CaRuIrSi2 (I-4m2, No. 119) by r²SCAN => density 7.711 g/cm³, mean distance to the nearest neighbour 2.538 Å, lattice constant a 4.144 Å, lattice constant c 9.770 Å, mean distance from the Ir site to its 4 nearest neighbours 2.372 Å
CdSnGeZnO4 (Pm, No. 6) by HSE => density 6.043 g/cm³, mean distance to the nearest neighbour 1.999 Å, lattice constant a 4.809 Å, lattice constant b 3.173 Å, lattice constant c 7.804 Å, β of the conventional cell 91.75 °
Sn3NO4F3 (R3) by r²SCAN => density 4.247 g/cm³, mean distance to the nearest neighbour 1.767 Å, lattice constant a 11.29 Å, lattice constant c 5.219 Å, mean distance from the N site to its 4 nearest neighbours 1.574 Å
full-Heusler ScCo2Sn, (001) in-plane biaxial strain of +1.5% by r²SCAN => density 7.781 g/cm³, mean distance to the nearest neighbour 2.693 Å, shortest distance from Sc to its first shell of neighbours 2.693 Å, longest distance from Sc to its first shell of neighbours 2.693 Å, strain normal to the (001) plane -1.105 %
SrMg3S4 (P4/mmm, No. 123) by r²SCAN => density 2.913 g/cm³, mean distance to the nearest neighbour 2.575 Å, lattice constant a 3.917 Å, lattice constant c 10.73 Å, mean distance from the Mg site to its 6 nearest neighbours 2.719 Å
YAgO2 (P2/m, No. 10) by r²SCAN => density 6.131 g/cm³, mean distance to the nearest neighbour 2.210 Å, lattice constant a 5.965 Å, lattice constant b 3.415 Å, lattice constant c 6.088 Å, β of the conventional cell 92.10 °
AlGaB2Sb3As (Pm, No. 6) by r²SCAN => density 5.279 g/cm³, mean distance to the nearest neighbour 2.295 Å, lattice constant a 6.605 Å, lattice constant b 3.916 Å, lattice constant c 6.792 Å, β of the conventional cell 90.03 °
Y2ZnNi3 (R-3m, No. 166) by r²SCAN => density 7.277 g/cm³, mean distance to the nearest neighbour 2.663 Å, lattice constant a 5.225 Å, lattice constant c 12.14 Å, mean distance from the Zn site to its 6 nearest neighbours 2.524 Å
Y2Zn6Mg (P-3m1, No. 164) by r²SCAN => density 5.867 g/cm³, mean distance to the nearest neighbour 2.700 Å, lattice constant a 5.788 Å, lattice constant c 5.798 Å, mean distance from the Mg site to its 6 nearest neighbours 2.714 Å
SrCdWMoO8 (I-4, No. 82) by HSE => density 6.160 g/cm³, mean distance to the nearest neighbour 1.891 Å, lattice constant a 5.331 Å, lattice constant c 11.53 Å, mean distance from the Cd site to its 8 nearest neighbours 2.484 Å
SrSnSO6 (P312, No. 149) by r²SCAN => density 4.808 g/cm³, mean distance to the nearest neighbour 1.821 Å, lattice constant a 5.021 Å, lattice constant c 5.289 Å, mean distance from the S site to its 6 nearest neighbours 1.689 Å
Zr8AlIn (P4/m, No. 83) by r²SCAN => density 6.508 g/cm³, mean distance to the nearest neighbour 3.060 Å, lattice constant a 7.252 Å, lattice constant c 4.229 Å, mean distance from Al to its 12 nearest neighbours 3.073 Å, mean distance from In to its 12 nearest neighbours 3.229 Å
TiMoGe2Si2 (C2, No. 5) by r²SCAN => density 6.543 g/cm³, mean distance to the nearest neighbour 2.540 Å, lattice constant a 4.765 Å, lattice constant b 8.538 Å, lattice constant c 4.916 Å, β of the conventional cell 118.8 °
B3N2As (C222, No. 21) by r²SCAN => density 4.537 g/cm³, mean distance to the nearest neighbour 1.704 Å, lattice constant a 4.055 Å, lattice constant b 12.09 Å, lattice constant c 4.044 Å, mean distance from the As site to its 4 nearest neighbours 1.927 Å
Cd2TeS (P-4m2, No. 115) by r²SCAN => density 5.316 g/cm³, mean distance to the nearest neighbour 2.643 Å, mean distance from Te to its 4 nearest neighbours 2.802 Å, mean distance from S to its 4 nearest neighbours 2.590 Å
As2O2Se (I4/mmm, No. 139) by r²SCAN => density 6.071 g/cm³, mean distance to the nearest neighbour 2.290 Å, lattice constant a 3.573 Å, lattice constant c 11.17 Å, mean distance from the As site to its 4 nearest neighbours 2.104 Å